Relaxed structures from a DFT study of interstitial H near the interface of SiO2 on Si(001)

They can include metastable forms and reference structures, such as a clean host or a free molecule. Learned potentials proposed many of the starting structures, and made any amorphous part.

A periodic cell (H7O86Si166, net moment 1 μB), relaxed in r2SCAN:
259
Lattice="12.1738 0 0 0 12.1738 0 -0.3008 0.1299 29.8115" pbc="T T T"
O 5.976 6.073 0.094
Si 9.357 11.25 0.114
O 3.807 1.392 0.203
Si 2.463 8.949 0.404
Si 2.259 0.925 0.54
O 10.416 10.088 0.474
Si 4.489 5.556 0.637
Si 11.73 7.68 0.628
Si 7.112 10.57 0.628
Si 5.285 1.923 0.698
Si 11.906 3.909 0.726
Si 7.461 6.62 0.675
Si 9.558 3.286 0.888
O 9.882 0.308 1.007
Si 2.322 10.983 1.676
Si 3.519 7.341 1.822
Si 6.111 0.083 1.923
Si 1.115 2.437 1.946
Si 7.201 8.593 1.93
Si 10.908 9.433 1.921
Si 8.413 4.966 2.033
Si 12.101 5.87 1.975
Si 4.82 3.739 2.067
Si 9.66 1.398 2.215
Si 4.17 11.563 3.143
Si 5.323 8.013 3.239
Si 0.513 10.421 3.159
Si 2.917 3.145 3.311
Si 1.762 6.644 3.253
Si 9.038 9.097 3.326
Si 7.803 0.693 3.43
Si 11.579 1.788 3.446
Si 6.641 4.288 3.408
Si 10.248 5.558 3.382
Si 1.121 8.553 4.538
Si 3.543 1.224 4.56
Si 5.989 6.183 4.641
Si 4.748 9.807 4.628
Si 10.875 3.684 4.691
Si 2.362 4.922 4.718
Si 8.439 10.966 4.666
Si 12.123 12.114 4.719
Si 7.202 2.486 4.786
Si 9.648 7.347 4.755
Si 1.777 0.615 6.015
Si 5.329 1.838 6.018
Si 0.52 4.313 6.044
Si 4.197 5.534 6.037
Si 11.518 7.977 6.014
Si 2.925 9.16 5.969
Si 6.591 10.372 6.008
Si 10.258 11.562 6.043
Si 9.062 3.078 6.076
Si 7.797 6.74 6.057
Si 9.665 1.235 7.394
Si 1.142 2.462 7.362
Si 4.771 3.681 7.376
Si 8.425 4.909 7.41
Si 12.096 6.144 7.385
Si 3.562 7.36 7.372
Si 7.2 8.564 7.405
Si 10.875 9.761 7.415
Si 2.353 10.97 7.374
Si 5.982 12.198 7.373
Si 7.817 0.643 8.731
Si 11.493 1.866 8.737
Si 2.953 3.083 8.739
Si 10.267 5.528 8.745
Si 1.746 6.734 8.742
Si 4.166 11.577 8.741
Si 6.594 4.278 8.754
Si 5.382 7.945 8.763
Si 9.037 9.15 8.768
Si 0.527 10.399 8.755
Si -0.075 0.065 10.111
Si 3.557 1.248 10.091
Si 7.226 2.463 10.11
Si 10.894 3.701 10.101
Si 2.364 4.908 10.108
Si 5.98 6.099 10.129
Si 9.634 7.311 10.131
Si 1.119 8.555 10.094
Si 4.777 9.772 10.117
Si 8.43 11.002 10.098
Si 5.386 1.848 11.442
Si 2.943 9.144 11.448
Si 10.257 11.639 11.443
Si 1.744 0.663 11.482
Si 9.059 3.105 11.454
Si 0.562 4.28 11.467
Si 4.16 5.504 11.514
Si 7.808 6.688 11.498
Si 11.475 7.93 11.456
Si 6.602 10.407 11.458
Si 5.997 0.061 12.833
Si 9.676 1.304 12.817
Si 4.787 3.642 12.834
Si -0.034 6.105 12.81
Si 7.181 8.557 12.779
Si 10.841 9.786 12.754
Si 2.329 10.966 12.777
Si 1.185 2.489 12.887
Si 8.447 4.87 12.903
Si 3.526 7.351 12.86
Si 8.985 9.245 14.091
Si 0.496 10.327 14.104
Si 4.141 11.559 14.137
Si 7.834 0.758 14.175
Si 11.5 1.884 14.208
Si 10.349 5.51 14.188
Si 5.373 7.99 14.172
Si 3.044 3.012 14.292
Si 6.576 4.226 14.252
Si 1.73 6.698 14.266
Si 9.733 7.448 15.381
Si -0.099 12.151 15.44
Si 5.942 6.135 15.474
Si 8.372 11.081 15.459
Si 3.587 1.109 15.635
Si 10.941 3.698 15.625
Si 2.499 4.89 15.613
Si 1.045 8.545 15.58
Si 4.772 9.791 15.564
Si 7.121 2.416 15.744
Si 7.895 6.738 16.538
Si 10.282 11.441 16.746
Si 1.781 0.103 16.82
Si 8.915 3.486 16.844
Si 2.831 9.359 16.835
Si 6.434 10.951 16.788
Si 0.688 4.295 16.943
Si 11.234 8.472 16.897
Si 5.537 1.06 17.009
Si 4.3 5.563 17.038
O 8.459 5.213 17.23
O 10.734 9.962 17.305
O 2.328 10.824 17.354
O 0.34 5.744 17.615
H 4.806 4.352 17.755
H 10.035 0.151 17.918
H 9.175 5.498 17.893
O 7.831 7.695 17.857
O 1.273 0.767 18.222
O 1.041 3.354 18.235
O 3.074 8.425 18.182
O 6.854 10.201 18.21
O 9.169 3.117 18.428
O 11.267 7.804 18.401
Si 4.149 7.301 18.663
Si 11.658 6.317 18.842
Si 7.017 8.713 18.818
O 10.271 5.437 18.965
O 5.547 8.066 18.986
Si 1.601 2.088 19.07
Si 4.62 1.352 19.213
O 3.21 2.199 19.261
Si 9.649 4.073 19.652
O 4.342 12.027 19.814
O 3.718 6.702 20.137
O 5.639 2.14 20.204
O 0.305 6.24 20.201
O 7.855 8.811 20.194
O 0.818 1.957 20.486
O 10.81 3.388 20.471
O 8.403 4.586 20.5
H 2.135 11.015 20.569
O 6.072 5.698 20.809
H 2.397 7.851 21.037
Si 3.463 11.388 21.047
O 8.018 1.489 21.093
O 8.713 11.15 21.116
O 10.599 0.866 21.155
Si 11.567 2.171 21.21
Si 4.705 6.343 21.398
Si 6.554 2.018 21.531
Si 8.123 9.7 21.525
Si 7.252 4.904 21.574
Si 9.113 0.436 21.66
Si 0.501 6.906 21.663
O 1.684 7.999 21.67
O 4.199 10.088 21.669
O 11.303 7.638 22.068
O 3.344 0.342 22.208
O 6.712 3.5 22.168
O 5.066 7.692 22.196
O 3.996 5.232 22.328
O 6.715 9.819 22.294
O 9.192 9.038 22.518
O 5.864 1.045 22.636
O 0.772 5.656 22.649
Si 5.231 9.255 22.58
O 11.778 2.66 22.732
O 7.766 5.838 22.789
Si 4.337 1.12 23.212
O 3.91 2.673 23.167
O 9.97 4.583 23.202
Si 10.382 8.242 23.236
O 9.021 0.513 23.273
Si 3.873 4.218 23.588
Si 10.991 3.514 23.864
Si 8.953 5.653 23.879
O 9.726 7.045 24.119
Si 1.073 5.294 24.189
O 11.285 9.156 24.225
O 4.982 9.428 24.178
O 2.447 4.476 24.288
O 11.297 0.244 24.458
Si 9.841 0.927 24.597
O 4.247 0.442 24.684
O 10.075 2.52 24.741
O 5.04 4.507 24.678
O -0.103 4.322 24.753
O 1.145 6.662 25.027
O 1.696 11.992 24.961
O 4.805 7.05 25.113
O 8.392 5.099 25.276
Si 5.433 8.504 25.439
O 7.061 8.493 25.586
Si 0.22 12.163 25.606
Si 11.176 9.383 25.838
Si 3.085 12.273 25.763
O 9.059 0.439 25.896
Si 4.941 5.622 25.853
O 9.582 9.428 26.091
O -0.249 10.757 26.3
Si 1.118 7.377 26.477
O 2.261 8.523 26.492
O 0.313 1.327 26.556
O 11.863 8.136 26.629
Si 8.065 9.261 26.613
O 2.909 1.396 26.726
O 6.277 5.751 26.74
O 3.31 11.002 26.728
Si 7.742 5.07 26.752
O 3.665 5.262 26.754
O 7.445 10.748 26.804
O 4.817 8.97 26.866
O 7.439 3.549 27.181
Si 8.266 12.09 27.184
Si 3.324 9.475 27.253
Si 1.557 1.931 27.456
O 1.75 3.552 27.605
O 1.378 6.209 27.588
O 7.257 1.032 27.747
Si 2.474 5.01 27.81
O 8.726 5.87 27.762
O 8.159 8.463 28.01
Si 7.272 2.51 28.402
O 9.314 11.723 28.357
Si 8.734 7.152 28.793
O 3.021 9.374 28.839
O 1.266 1.211 28.877
H -0.167 4.276 29.128
O 5.88 2.608 29.235
H 6.03 10.488 29.192
O 8.553 2.792 29.339
O 3.163 5.158 29.267
O 10.267 7.429 29.31
O 0.667 8.458 29.802

A periodic cell (H7O86Si166, charge -1), relaxed in r2SCAN:
259
Lattice="12.1738 0 0 0 12.1738 0 -0.3008 0.1299 29.8115" pbc="T T T"
O 5.978 6.071 0.086
Si 9.357 11.248 0.121
O 3.806 1.392 0.191
Si 2.457 8.948 0.412
Si 2.26 0.924 0.547
O 10.416 10.086 0.475
Si 4.491 5.557 0.639
Si 11.73 7.678 0.63
Si 7.112 10.571 0.634
Si 5.282 1.923 0.697
Si 11.907 3.905 0.73
Si 7.46 6.616 0.68
Si 9.558 3.286 0.888
O 9.888 0.313 1
Si 2.321 10.982 1.681
Si 3.519 7.341 1.824
Si 6.109 0.085 1.926
Si 7.201 8.591 1.931
Si 10.91 9.43 1.925
Si 1.118 2.436 1.951
Si 8.415 4.964 2.037
Si 12.104 5.867 1.975
Si 4.821 3.739 2.066
Si 9.662 1.399 2.213
Si 4.17 11.561 3.147
Si 5.324 8.01 3.24
Si 0.512 10.419 3.163
Si 2.921 3.141 3.313
Si 1.762 6.642 3.253
Si 9.039 9.094 3.329
Si 7.807 0.692 3.43
Si 11.58 1.787 3.448
Si 6.641 4.287 3.41
Si 10.252 5.554 3.384
Si 1.125 8.55 4.542
Si 3.546 1.222 4.566
Si 5.993 6.183 4.646
Si 4.752 9.805 4.632
Si 10.881 3.681 4.696
Si 2.365 4.92 4.721
Si 8.441 10.964 4.669
Si 12.125 12.113 4.723
Si 7.206 2.484 4.789
Si 9.652 7.344 4.758
Si 1.779 0.614 6.02
Si 5.335 1.833 6.022
Si 4.201 5.53 6.04
Si 11.522 7.974 6.018
Si 2.929 9.156 5.975
Si 6.594 10.368 6.013
Si 10.26 11.559 6.049
Si 9.065 3.076 6.079
Si 0.526 4.308 6.052
Si 7.801 6.736 6.061
Si 9.668 1.232 7.398
Si 1.146 2.457 7.371
Si 4.777 3.677 7.375
Si 8.431 4.906 7.413
Si -0.071 6.141 7.389
Si 3.568 7.356 7.373
Si 7.205 8.562 7.406
Si 10.88 9.756 7.419
Si 2.359 10.969 7.375
Si 5.989 12.195 7.376
Si 7.824 0.638 8.738
Si 11.494 1.861 8.747
Si 2.961 3.078 8.743
Si 10.274 5.522 8.748
Si 1.754 6.73 8.746
Si 4.171 11.578 8.744
Si 6.599 4.274 8.755
Si 5.388 7.938 8.764
Si 9.042 9.145 8.773
Si 0.534 10.394 8.757
Si -0.071 0.055 10.118
Si 3.566 1.248 10.104
Si 7.234 2.461 10.116
Si 10.9 3.699 10.11
Si 2.374 4.903 10.114
Si 5.987 6.095 10.134
Si 9.639 7.304 10.135
Si 1.127 8.551 10.098
Si 4.783 9.768 10.116
Si 8.441 10.996 10.106
Si 1.748 0.657 11.486
Si 5.395 1.856 11.453
Si 9.064 3.099 11.461
Si 0.572 4.274 11.471
Si 4.171 5.498 11.521
Si 7.814 6.675 11.503
Si 11.482 7.922 11.454
Si 2.954 9.14 11.452
Si 6.606 10.4 11.456
Si 10.266 11.627 11.456
Si 6.005 0.056 12.825
Si 9.691 1.3 12.82
Si -0.024 6.103 12.806
Si 7.18 8.547 12.772
Si 10.843 9.763 12.77
Si 2.334 10.96 12.779
Si 1.192 2.481 12.892
Si 4.808 3.651 12.854
Si 8.45 4.863 12.917
Si 3.537 7.345 12.862
Si 8.977 9.214 14.103
Si 0.502 10.314 14.115
Si 4.15 11.567 14.132
Si 7.839 0.751 14.165
Si 11.509 1.889 14.224
Si 10.37 5.488 14.186
Si 5.378 7.993 14.177
Si 3.056 3 14.294
Si 6.588 4.232 14.299
Si 1.74 6.694 14.267
Si 9.746 7.415 15.383
Si 8.387 11.074 15.439
Si -0.086 12.147 15.439
Si 5.956 6.177 15.516
Si 3.601 1.106 15.645
Si 10.942 3.698 15.647
Si 2.494 4.877 15.601
Si 1.079 8.54 15.593
Si 4.785 9.802 15.553
Si 7.167 2.386 15.759
Si 7.993 6.51 16.55
Si 10.29 11.438 16.73
Si 1.789 0.103 16.819
Si 2.864 9.38 16.838
Si 6.453 10.941 16.759
Si 8.917 3.52 16.89
Si 0.687 4.322 16.944
Si 11.246 8.473 16.858
Si 5.559 1.045 17.011
Si 4.288 5.53 17.019
O 8.339 5.054 17.184
O 10.722 9.951 17.303
O 2.335 10.829 17.382
O 0.38 5.786 17.621
H 4.81 4.341 17.761
H 10.035 0.134 17.911
O 8.085 7.59 18.055
O 1.264 0.785 18.211
O 1.054 3.387 18.248
O 3.162 8.465 18.195
O 6.93 10.125 18.16
O 9.249 3.072 18.442
H 9.016 7.629 18.371
O 11.135 7.783 18.368
Si 4.167 7.263 18.623
Si 11.676 6.335 18.845
O 5.662 7.92 18.844
Si 7.046 8.702 18.865
Si 1.596 2.103 19.061
O 10.354 5.448 19.06
Si 4.625 1.352 19.203
O 3.207 2.187 19.268
Si 9.666 4.101 19.623
O 4.36 12.025 19.824
O 3.763 6.757 20.136
O 5.632 2.145 20.207
O 0.414 6.416 20.157
O 7.844 8.819 20.253
O 0.805 1.971 20.477
O 10.764 3.39 20.532
O 8.389 4.591 20.456
H 2.143 11.02 20.57
O 6.087 5.719 20.813
Si 3.469 11.398 21.048
O 8.011 1.478 21.095
H 2.409 8.004 21.088
O 8.726 11.15 21.148
O 10.608 0.857 21.17
Si 11.559 2.18 21.212
Si 4.724 6.366 21.398
Si 6.553 2.028 21.526
Si 7.272 4.908 21.552
Si 8.123 9.721 21.587
Si 9.119 0.45 21.671
Si 0.539 6.977 21.663
O 4.201 10.091 21.675
O 1.744 8.044 21.784
O 11.323 7.699 22.05
O 3.344 0.345 22.213
O 6.721 3.511 22.16
O 5.098 7.709 22.207
O 4.002 5.252 22.313
O 6.709 9.854 22.334
O 5.862 1.063 22.641
O 0.754 5.696 22.628
O 9.181 9.034 22.566
Si 5.225 9.271 22.605
O 11.798 2.64 22.746
O 7.793 5.841 22.77
Si 4.334 1.136 23.211
O 3.9 2.687 23.157
O 9.968 4.553 23.2
Si 10.402 8.242 23.247
O 9.022 0.537 23.284
Si 3.872 4.235 23.57
Si 11.007 3.505 23.864
Si 8.968 5.639 23.869
O 9.77 7.019 24.106
Si 1.068 5.323 24.165
O 11.296 9.157 24.24
O 4.966 9.437 24.199
O 2.444 4.507 24.259
O 11.297 0.229 24.465
Si 9.85 0.93 24.609
O 4.243 0.457 24.684
O -0.096 4.343 24.737
O 5.038 4.516 24.662
O 10.106 2.518 24.766
O 1.142 6.684 25.014
O 1.697 11.984 24.968
O 4.798 7.054 25.116
O 8.393 5.104 25.268
Si 5.429 8.504 25.453
O 7.057 8.496 25.586
Si 0.222 12.158 25.615
Si 4.939 5.62 25.847
Si 3.087 12.274 25.766
O 9.063 0.439 25.903
Si 11.177 9.382 25.853
O 9.581 9.421 26.091
O -0.249 10.756 26.316
Si 1.122 7.38 26.475
O 2.263 8.528 26.491
O 0.315 1.326 26.557
O 11.865 8.134 26.638
Si 8.063 9.261 26.618
O 2.908 1.393 26.73
Si 7.744 5.071 26.746
O 3.666 5.248 26.743
O 6.278 5.751 26.728
O 3.324 11.001 26.724
O 7.446 10.749 26.799
O 4.818 8.963 26.881
O 7.438 3.55 27.174
Si 8.266 12.09 27.19
Si 3.324 9.477 27.262
Si 1.557 1.928 27.464
O 1.752 3.549 27.603
O 1.383 6.204 27.572
O 7.256 1.035 27.742
Si 2.478 5.005 27.808
O 8.725 5.874 27.753
O 8.155 8.46 28.011
Si 7.27 2.514 28.401
O 9.311 11.717 28.359
Si 8.733 7.149 28.799
O 3.015 9.38 28.842
O 1.264 1.206 28.88
H -0.166 4.269 29.13
O 5.874 2.608 29.226
H 6.039 10.493 29.19
O 8.55 2.797 29.333
O 3.169 5.163 29.259
O 10.267 7.43 29.304
O 0.666 8.455 29.794

A periodic cell (H7O86Si166, charge -1), relaxed in r2SCAN:
259
Lattice="12.1738 0 0 0 12.1738 0 -0.3008 0.1299 29.8115" pbc="T T T"
O 5.978 6.073 0.09
Si 9.357 11.251 0.122
O 3.806 1.395 0.196
Si 2.461 8.948 0.41
Si 2.259 0.926 0.547
O 10.414 10.087 0.476
Si 4.492 5.558 0.644
Si 11.732 7.681 0.631
Si 7.112 10.573 0.634
Si 5.282 1.923 0.701
Si 11.906 3.907 0.73
Si 7.46 6.62 0.682
Si 9.557 3.287 0.89
O 9.886 0.313 1.005
Si 2.321 10.984 1.679
Si 3.519 7.342 1.826
Si 6.109 0.086 1.928
Si 7.199 8.595 1.933
Si 10.909 9.432 1.925
Si 1.117 2.438 1.951
Si 8.413 4.967 2.038
Si 12.103 5.869 1.976
Si 4.821 3.74 2.07
Si 9.662 1.401 2.216
Si 4.169 11.564 3.148
Si 5.323 8.014 3.243
Si 0.512 10.422 3.162
Si 2.918 3.144 3.314
Si 1.76 6.644 3.255
Si 9.038 9.097 3.329
Si 7.806 0.695 3.432
Si 11.579 1.79 3.45
Si 6.641 4.29 3.413
Si 10.25 5.558 3.385
Si 1.122 8.553 4.542
Si 3.544 1.226 4.566
Si 5.99 6.186 4.648
Si 4.749 9.808 4.634
Si 10.879 3.684 4.696
Si 2.363 4.923 4.722
Si 8.439 10.967 4.67
Si 12.124 12.116 4.723
Si 7.205 2.487 4.791
Si 9.648 7.348 4.758
Si 1.778 0.617 6.02
Si 5.332 1.838 6.024
Si 4.196 5.534 6.042
Si 11.518 7.978 6.018
Si 2.926 9.159 5.975
Si 6.592 10.372 6.013
Si 10.259 11.563 6.048
Si 9.064 3.08 6.081
Si 0.523 4.314 6.051
Si 7.798 6.739 6.063
Si 9.667 1.235 7.399
Si 1.145 2.463 7.368
Si 4.774 3.682 7.378
Si 8.428 4.909 7.416
Si -0.075 6.146 7.388
Si 3.563 7.361 7.374
Si 7.202 8.565 7.408
Si 10.877 9.761 7.419
Si 2.355 10.971 7.375
Si 5.986 12.199 7.376
Si 7.82 0.643 8.738
Si 11.495 1.867 8.743
Si 2.957 3.083 8.743
Si 1.747 6.736 8.746
Si 4.168 11.578 8.744
Si 6.596 4.277 8.758
Si 10.27 5.528 8.751
Si 5.384 7.944 8.766
Si 9.039 9.15 8.775
Si 0.53 10.4 8.759
Si -0.071 0.065 10.117
Si 3.561 1.248 10.099
Si 7.23 2.464 10.118
Si 10.897 3.702 10.108
Si 2.366 4.911 10.112
Si 5.983 6.1 10.136
Si 9.637 7.311 10.137
Si 1.122 8.557 10.1
Si 4.78 9.771 10.121
Si 8.435 11.002 10.106
Si 5.389 1.848 11.447
Si 10.262 11.64 11.449
Si 1.748 0.663 11.488
Si 9.061 3.105 11.459
Si 0.566 4.28 11.471
Si 4.162 5.504 11.517
Si 7.811 6.684 11.504
Si 11.479 7.929 11.459
Si 2.947 9.145 11.454
Si 6.605 10.405 11.463
Si 6.005 0.061 12.835
Si 9.682 1.305 12.824
Si 4.792 3.644 12.833
Si -0.03 6.105 12.813
Si 7.186 8.555 12.783
Si 10.846 9.785 12.76
Si 2.334 10.967 12.782
Si 1.189 2.49 12.892
Si 8.452 4.87 12.912
Si 3.532 7.351 12.862
Si 8.989 9.242 14.1
Si 0.501 10.327 14.113
Si 4.149 11.56 14.142
Si 7.84 0.755 14.185
Si 11.507 1.883 14.22
Si 10.356 5.51 14.2
Si 5.378 7.988 14.179
Si 3.05 3.011 14.296
Si 6.58 4.222 14.259
Si 1.735 6.697 14.272
Si 9.742 7.447 15.391
Si 5.953 6.133 15.476
Si 8.382 11.078 15.469
Si -0.095 12.151 15.45
Si 3.593 1.113 15.641
Si 10.947 3.698 15.63
Si 2.505 4.889 15.617
Si 1.053 8.545 15.585
Si 4.78 9.792 15.57
Si 7.137 2.412 15.751
Si 7.901 6.738 16.541
Si 1.789 0.099 16.823
Si 8.923 3.489 16.842
Si 2.839 9.361 16.839
Si 6.441 10.953 16.793
Si 10.289 11.439 16.755
Si 0.696 4.288 16.942
Si 11.244 8.476 16.901
Si 5.55 1.058 17.008
Si 4.308 5.562 17.038
O 8.456 5.219 17.256
O 10.746 9.964 17.327
O 2.337 10.824 17.372
O 0.351 5.735 17.626
H 4.818 4.36 17.769
H 10.041 0.143 17.932
H 9.168 5.509 17.912
O 7.836 7.693 17.867
O 1.281 0.763 18.231
O 1.048 3.354 18.247
O 3.082 8.428 18.191
O 6.855 10.201 18.22
O 9.184 3.123 18.433
O 11.284 7.805 18.408
Si 4.154 7.299 18.66
Si 11.672 6.318 18.846
Si 7.02 8.711 18.82
O 10.286 5.445 18.991
O 5.552 8.062 19.002
Si 1.608 2.086 19.072
Si 4.63 1.354 19.207
O 3.216 2.196 19.275
Si 9.659 4.075 19.655
O 4.356 12.03 19.821
O 3.723 6.7 20.141
O 5.643 2.143 20.21
O 0.327 6.248 20.205
O 7.857 8.809 20.201
O 0.824 1.954 20.492
O 10.812 3.386 20.485
O 8.411 4.581 20.508
H 2.145 11.015 20.569
O 6.079 5.695 20.816
H 2.406 7.856 21.045
Si 3.473 11.389 21.045
O 8.022 1.486 21.1
O 8.719 11.148 21.126
O 10.605 0.863 21.166
Si 11.575 2.169 21.214
Si 4.71 6.343 21.397
Si 6.558 2.018 21.533
Si 8.127 9.697 21.528
Si 7.259 4.902 21.577
Si 9.118 0.435 21.665
Si 0.514 6.907 21.667
O 1.702 7.995 21.69
O 4.207 10.088 21.671
O 11.316 7.643 22.072
O 3.349 0.337 22.214
O 6.719 3.498 22.176
O 5.072 7.69 22.201
O 4.002 5.232 22.33
O 6.722 9.817 22.305
O 9.197 9.034 22.521
O 5.869 1.046 22.641
Si 5.236 9.254 22.582
O 11.786 2.655 22.74
O 0.773 5.654 22.655
O 7.773 5.836 22.794
Si 4.341 1.119 23.214
O 3.913 2.672 23.171
O 9.976 4.579 23.209
Si 10.39 8.24 23.238
O 9.025 0.514 23.279
Si 3.878 4.218 23.588
Si 10.998 3.51 23.869
Si 8.959 5.65 23.884
O 9.736 7.042 24.12
Si 1.077 5.294 24.193
O 11.288 9.157 24.229
O 4.982 9.428 24.18
O 2.451 4.476 24.289
O 11.302 0.241 24.461
Si 9.846 0.925 24.602
O 4.251 0.442 24.688
O 10.082 2.517 24.748
O 5.043 4.507 24.68
O -0.097 4.32 24.759
O 1.149 6.662 25.029
O 1.7 11.989 24.964
O 4.806 7.049 25.114
O 8.398 5.099 25.281
Si 5.435 8.503 25.441
O 7.062 8.494 25.586
Si 0.224 12.162 25.61
Si 11.178 9.382 25.842
Si 3.089 12.272 25.767
O 9.067 0.436 25.902
Si 4.943 5.622 25.855
O 9.584 9.425 26.093
O -0.246 10.756 26.304
Si 1.122 7.376 26.481
O 2.264 8.523 26.492
O 0.318 1.327 26.557
O 11.866 8.134 26.63
Si 8.067 9.26 26.616
O 2.911 1.394 26.728
O 6.28 5.754 26.739
O 3.315 11 26.73
Si 7.744 5.071 26.756
O 3.667 5.262 26.754
O 7.448 10.748 26.802
O 4.82 8.968 26.867
O 7.436 3.549 27.18
Si 8.268 12.089 27.189
Si 3.327 9.473 27.259
Si 1.561 1.93 27.462
O 1.756 3.551 27.604
O 1.381 6.207 27.588
O 7.258 1.034 27.742
Si 2.479 5.009 27.815
O 8.727 5.87 27.765
O 8.158 8.46 28.01
Si 7.27 2.511 28.404
O 9.313 11.72 28.36
Si 8.734 7.152 28.802
O 3.022 9.372 28.841
O 1.267 1.208 28.879
H -0.168 4.271 29.13
O 5.876 2.605 29.23
H 6.037 10.496 29.191
O 8.551 2.793 29.337
O 3.168 5.159 29.267
O 10.269 7.433 29.307
O 0.668 8.458 29.795
